| formula | system | method | remark | result |
|---|---|---|---|---|
| hydroxylated monoclinic HfO2 (-111) with terminal and bridging OH densities of 2.3 and 2.3 nm⁻², after substitution of Cl for OH at 4.6 nm⁻² | one impact of a neutral 25 eV Ar atom, incident along the surface normal, aim point 0.1 Å from the topmost Hf, trajectory 1.97 Å from Cl (1.2 Å above the top) and 0.10 Å from Hf (0.3 Å below the top), T = 0 K, depth measured down from the topmost host atom (negative above) | r2SCAN molecular dynamics | the total energy wasn't well conserved; one trajectory, not a mean | projectile kinetic energy at 36.3 fs 2.43 eV; projectile kinetic energy at 47.8 fs 10.20 eV; projectile kinetic energy at 57 fs 10.63 eV; projectile kinetic energy at 66 fs 10.71 eV; projectile kinetic energy at 75.1 fs 10.70 eV |
| monolayer of MoS2 | one impact of a neutral 50 eV Ar atom, incident at 75° from the normal, on a line that passes 1.74 Å from S at the top and 1.81 Å from S at the top, slab at 0 K, depths below the host's highest atom, negative above it | r2SCAN molecular dynamics | one trajectory, not a mean | projectile kinetic energy at 125.6 fs 46.74 eV |
| bare Mo(110) | one impact of a neutral 25 eV Xe atom, incident along the normal, aimed at a point 0.1 Å from the highest Mo atom, on a line that passes 0.10 Å from Mo at the top and 1.47 Å from Mo 2.1 Å below the top, slab at 0 K, at the moment of the greatest force on the projectile | r2SCAN molecular dynamics | the total energy wasn't well conserved; one trajectory, not a mean | E_k(projectile) 6.39 eV |
| monolayer WS2 | one impact of a neutral 5 eV Cl atom, normal incidence, on a line 0.49 Å from S at the top and 1.42 Å from W 1.6 Å below the top, slab at 0 K, depth measured down from the highest host atom, negative above it | r2SCAN molecular dynamics | one trajectory, not a mean | projectile kinetic energy at 95.9 fs 1.84 eV; projectile kinetic energy at 115 fs 1.96 eV; projectile kinetic energy at 135.1 fs 1.68 eV |
| W(110) with 14.2 nm⁻² of F added to the clean surface | one impact of a neutral 25 eV Ar atom, incidence angle 0° from the normal, closest approach of the incident line 1.68 Å to F 1.6 Å up and 1.37 Å to F 1.3 Å up from the top, substrate temperature 0 K, depths taken below the uppermost host atom, with negative values above it | r2SCAN molecular dynamics | one trajectory, not a mean | projectile kinetic energy at 44.2 fs 0.97 eV; projectile kinetic energy at 63.5 fs 3.17 eV; projectile kinetic energy at 77.5 fs 4.58 eV; projectile kinetic energy at 90.9 fs 5.16 eV; projectile kinetic energy at 103.8 fs 5.32 eV; projectile kinetic energy at 116.7 fs 5.30 eV |
| pristine (100)-oriented Si0.5Ge0.5 surface with p(2×2)-ordered asymmetric dimers | one impact of a neutral 15 eV Ar atom, normally incident, offset 0.1 Å from the centre of the widest interatomic gap at the top, straight-line path 0.51 Å from one Ge 2.9 Å below the top and 1.52 Å from a second Ge 4.3 Å below the top, T_s = 0 K, depth positive into the host from its highest atom, negative above | r2SCAN molecular dynamics | one trajectory, not a mean | projectile kinetic energy at 1.3 fs 15.03 eV; projectile kinetic energy at 8.9 fs 14.99 eV; projectile kinetic energy at 16.6 fs 14.72 eV; projectile kinetic energy at 24.4 fs 13.68 eV; projectile kinetic energy at 32.7 fs 10.64 eV; projectile kinetic energy at 45.8 fs 3.36 eV |
| amorphous SiO2 grafted with 4.1 Si-CH3 per nm² | one impact of a neutral 25 eV Ar atom, incidence angle 0° from the normal, closest approach of the incident line 0.98 Å to H 1.2 Å up and 1.54 Å to H 1.4 Å up from the top, substrate temperature 0 K, depths taken below the uppermost host atom, with negative values above it | r2SCAN molecular dynamics | the total energy wasn't well conserved; one trajectory, not a mean; a learned potential made the glass | projectile kinetic energy at 45.2 fs 6.72 eV; projectile kinetic energy at 47.5 fs 6.08 eV; projectile kinetic energy at 124 fs 5.07 eV; projectile kinetic energy at 255.5 fs 2.04 eV; projectile kinetic energy at 389.3 fs 0.68 eV; projectile kinetic energy at 567.9 fs 1.15 eV |
| Al(100) without adsorbates | one impact of a neutral 50 eV Ar atom, launched straight down at a 0 K slab, toward a spot 0.1 Å from the highest Al atom, on a line 0.10 Å from a top Al and 1.90 Å from another Al 2.1 Å below the top, depths counted down from the highest host atom, negative values lying above it | r2SCAN molecular dynamics | one trajectory, not a mean | projectile kinetic energy at 31.5 fs 1.58 eV; projectile kinetic energy at 61 fs 0.46 eV; projectile kinetic energy at 146.3 fs 0.68 eV; projectile kinetic energy at 196.9 fs 2.00 eV; projectile kinetic energy at 215.8 fs 2.33 eV; projectile kinetic energy at 253.5 fs 2.50 eV |
| restructured form of amorphous Al2O3 with F | one impact of a neutral 25 eV Ar atom, 0° off-normal, 0 K slab, initial line of flight 0.41 Å from Al (z = 1.6 Å) and 1.94 Å from O (z = 0.8 Å), depth z positive into the slab from the outermost host atom | r2SCAN molecular dynamics | one trajectory, not a mean; a learned potential made the glass | projectile kinetic energy at 55.7 fs 1.36 eV; projectile kinetic energy at 80.2 fs 1.45 eV; projectile kinetic energy at 103.1 fs 1.48 eV; projectile kinetic energy at 126.6 fs 1.52 eV; projectile kinetic energy at 174.5 fs 1.53 eV; projectile kinetic energy at 198.5 fs 1.53 eV |
| bare MgO(100) | one impact of a neutral 25 eV Ar atom, incident along the normal, on a line that passes 0.62 Å from O at the top and 1.48 Å from Mg at the top, slab at 0 K, at the moment of the greatest force on the projectile | r2SCAN molecular dynamics | the total energy wasn't well conserved; one trajectory, not a mean | E_k(projectile) 11.48 eV |
| dimerized Si(100) (2×1) with a single H chemisorbed on every dimer atom | one impact of a neutral 50 eV Ar atom, impinging normally, impact parameters 0.35 Å (H, 1.4 Å above the top) and 0.28 Å (Si, at the top), slab 0 K, depth below the host's uppermost atom, negative if above | r2SCAN molecular dynamics | one trajectory, not a mean | projectile kinetic energy at 0.8 fs 50.00 eV; projectile kinetic energy at 5 fs 49.85 eV; projectile kinetic energy at 9.2 fs 48.75 eV; projectile kinetic energy at 13.5 fs 44.18 eV; projectile kinetic energy at 18 fs 37.89 eV; projectile kinetic energy at 23.1 fs 20.24 eV |
| amorphous Si3N4 bearing fluorine and NH in a rearranged geometry | one impact of a neutral 50 eV Ar atom, polar angle 30° from the surface normal, flight line 1.59 Å from H 1.0 Å down from the top and 1.66 Å from N 1.8 Å down from the top, slab temperature 0 K, depth = distance below the highest host atom, negative if above | r2SCAN molecular dynamics | one trajectory, not a mean; a learned potential made the glass | projectile kinetic energy at 0.8 fs 50.03 eV; projectile kinetic energy at 5 fs 49.99 eV; projectile kinetic energy at 9.2 fs 49.50 eV; projectile kinetic energy at 13.4 fs 47.56 eV; projectile kinetic energy at 17.8 fs 43.56 eV; projectile kinetic energy at 22.4 fs 37.79 eV |
| bare TiN(100) surface | one impact of a neutral 50 eV Ar atom, normal incidence, on a line 0.63 Å from N at the top and 1.49 Å from Ti 0.2 Å below the top, slab at 0 K, depth measured down from the highest host atom, negative above it | r2SCAN molecular dynamics | one trajectory, not a mean | projectile kinetic energy at 0.8 fs 50.03 eV; projectile kinetic energy at 5 fs 49.98 eV; projectile kinetic energy at 9.2 fs 49.54 eV; projectile kinetic energy at 13.4 fs 46.63 eV; projectile kinetic energy at 17.9 fs 36.50 eV; projectile kinetic energy at 23.3 fs 20.85 eV |
| free monolayer of h-BN | one impact of a neutral 35 eV Ar atom, incident along the normal, aimed at a point 0.1 Å from the middle of the widest gap between the top atoms, on a line that passes 1.35 Å from N at the top and 1.38 Å from B at the top, slab at 0 K, depths below the host's highest atom, negative above it | r2SCAN molecular dynamics | one trajectory, not a mean | projectile kinetic energy at 1 fs 35.02 eV; projectile kinetic energy at 6 fs 34.67 eV; projectile kinetic energy at 11.1 fs 32.11 eV; projectile kinetic energy at 16.6 fs 22.02 eV; projectile kinetic energy at 19.2 fs 15.55 eV; projectile kinetic energy at 26.3 fs 4.26 eV |